Simulation summary

- cubic VC, +2.25% shear strain between [110] and [001]: HSE06 DOS near EF (about ±0.2 eV) 0.410 states/eV per atom, average electron speed at the Fermi level 6.340 10⁵ m/s, strain-induced change in total energy 2.452 meV/atom, shear stress 4.322 GPa
- ordered SrAgSi0.5Ge0.5 in P4mm, tetragonal: HISS DOS near EF (about ±0.2 eV) 0.504 states/eV per atom